| Formula | Case | Theory | Remark | Co 2p3/2 XPS peak position on a Fermi-referenced binding-energy scale calibrated with one measured line [eV] |
|---|---|---|---|---|
| CoSi₂(111) (bare, Si-Co-Si termination) | surface Co atom (bonded to H and 7 Si; 0.6 Å below the adsorbate-free surface's top heavy atom) beside reacted SiH(NMe2)3 (split into C6H18N3Si (on Co and Si) and H (on Co)), surface coverage 0.91 nm⁻² | r2SCAN ΔSCF on r2SCAN+rVV10 geometries | its lab check passed, but had no case like this; its calibration, in a metal, may not carry over; other products may be lower | 778.54 |
| Co(0001) (clean surface) | surface Co atom (bonded to 9 Co, and to 2 C of the adsorbate; 0.2 Å above the adsorbate-free surface's top heavy atom) beside reacted AlEt3 (split into C4H10Al (on Co) and C2H5 (on Co)), surface coverage 1.19 nm⁻² | r2SCAN ΔSCF on r2SCAN+rVV10 geometries | its lab check passed, but had no case like this; its calibration, in a metal, may not carry over; other products may be lower; about the mean of a spin-split line | 778.37 |